{"compound": "BiScAlN3", "space_group": "P3m1", "method": "PBE", "remark": "doubtful: it includes the strain energy of another functional's geometry", "formation energy [eV per atom]": -0.52}
{"compound": "Pb2Si3C2Ge3", "space_group": "Imm2", "method": "MS2", "remark": "doubtful: it includes the strain energy of another functional's geometry", "formation energy [eV per atom]": 0.42}
{"compound": "tetragonal potassium tetrafluoroargentate(II) (K2AgF4)", "space_group": "I4/mmm, tetragonal", "method": "r2SCAN", "formation energy [eV per atom]": -2.29}
{"compound": "tetragonal Mn7VC2", "space_group": "P4/mmm, tetragonal", "method": "MACE-MPA-0 (machine-learned potential)", "formation energy [eV per atom]": -0.06}
{"compound": "orthorhombic PtFe6Mn", "space_group": "Cmmm, orthorhombic", "method": "PBE", "formation energy [eV per atom]": 0.00}
{"compound": "Pb4SeTe3", "space_group": "R3m", "method": "TPSS", "remark": "doubtful: it includes the strain energy of another functional's geometry", "formation energy [eV per atom]": -0.24}
{"compound": "Li2Pt7Pd7", "space_group": "Cm", "method": "PBEsol", "remark": "doubtful: it includes the strain energy of another functional's geometry", "formation energy [eV per atom]": -0.20}
{"compound": "trigonal Al5InN6", "space_group": "P3m1, trigonal", "method": "PET-OMat-S (machine-learned potential)", "formation energy [eV per atom]": -1.15}
{"compound": "NiCoAl5", "space_group": "R3m", "method": "PBEsol", "formation energy [eV per atom]": -0.20}
{"compound": "InGa2AlO6", "space_group": "R3", "method": "PBE", "remark": "doubtful: it includes the strain energy of another functional's geometry", "formation energy [eV per atom]": -1.98}
{"compound": "tetragonal Al3Cr12Hf", "space_group": "P4/mmm, tetragonal", "method": "PBE", "formation energy [eV per atom]": 0.08}
{"compound": "tetragonal ZnCdSn2O4", "space_group": "P4/mmm, tetragonal", "method": "SevenNet-0 (machine-learned potential)", "formation energy [eV per atom]": -0.88}
{"compound": "InAlZnO4", "space_group": "R3m", "method": "LDA", "formation energy [eV per atom]": -2.31}
{"compound": "monoclinic MoRe3S5Se3", "space_group": "Pm, monoclinic", "method": "LAK", "remark": "doubtful: it includes the strain energy of another functional's geometry", "formation energy [eV per atom]": -0.38}
{"compound": "trigonal PbTa4C4Sn", "space_group": "P3m1, trigonal", "method": "AM05", "remark": "doubtful: it includes the strain energy of another functional's geometry", "formation energy [eV per atom]": 0.22}
{"compound": "rhombohedral ordered PdGe0.25Si0.75", "space_group": "R3, rhombohedral", "method": "LDA", "remark": "doubtful: it includes the strain energy of another functional's geometry", "formation energy [eV per atom]": -0.40}